{"compound": "MgCdZnTe3", "space_group": "P3m1, No. 156", "system": "ε_biax = +1% in the (0001) plane, all other strains zero", "method": "GGA-PBE", "remark": "doubtful", "low-frequency dielectric constant": 11.2}
{"compound": "wurtzite GaP", "space_group": "P63mc", "method": "GGA-PBE", "remark": "doubtful", "low-frequency dielectric constant": 12.5, "experiment": "GaP (zincblende, F-43m): static permittivity = 11.1 (300 K)"}
{"compound": "gallium phosphate (GaPO4)", "space_group": "I-4, No. 82", "method": "GGA-PBEsol", "low-frequency dielectric constant": 4.7, "experiment": "GaPO4 (alpha-quartz type, P3121): static permittivity = 6.6 (single crystal, along c, 298 K, unclamped, at 1 kHz)"}
{"compound": "ordered Hf0.5Zr0.5O2", "space_group": "P-4m2, No. 115", "method": "GGA-PBEsol", "low-frequency dielectric constant": 55.3, "experiment": "Hf0.5Zr0.5O2 (alloy, Pca21): static permittivity = 33.66 (at 100 kHz, 12 nm ALD ferroelectric film between TiN electrodes, annealed at 500 °C, from butterfly-shaped voltage sweep, capacitance-voltage)"}
{"compound": "silver iodide (AgI)", "space_group": "F-43m, No. 216", "method": "GGA-PBEsol", "remark": "doubtful", "low-frequency dielectric constant": 7.2, "experiment": "static permittivity = 10 (sphalerite)"}
{"compound": "ZrGeO4", "space_group": "P4/nbm", "method": "GGA-PBE", "low-frequency dielectric constant": 21.4}
{"compound": "ordered Mg0.5Zn0.5O", "space_group": "R3m, No. 160", "system": "(0001) biaxial strain, ε = -0.8%", "method": "GGA-PBE", "low-frequency dielectric constant": 7.7}
{"compound": "Ge2CO2", "space_group": "I-4m2", "system": "-3% biaxial strain in the (001) plane, other dimensions held", "method": "PBE+D3(BJ)", "low-frequency dielectric constant": 9.0}
{"compound": "Al3PN2", "space_group": "Cmc21, No. 36", "method": "GGA-PBEsol", "low-frequency dielectric constant": 12.4}
{"compound": "layered hexagonal aluminum nitride", "method": "GGA-PBE", "remark": "doubtful", "low-frequency dielectric constant": 23.3, "experiment": "AlN (hexagonal, P63mc): static permittivity = 8.9 (at 1 MHz)"}
{"compound": "Zr2N2O", "space_group": "I4/mmm, No. 139", "method": "GGA-PBEsol", "low-frequency dielectric constant": 14.9}
{"compound": "smithsonite (zinc carbonate)", "space_group": "R-3c, No. 167", "system": "under 5 GPa pressure", "method": "GGA-PBEsol", "low-frequency dielectric constant": 9.5, "experiment": "ZnCO3 (smithsonite, R-3c) at ambient pressure: static permittivity = 9.5"}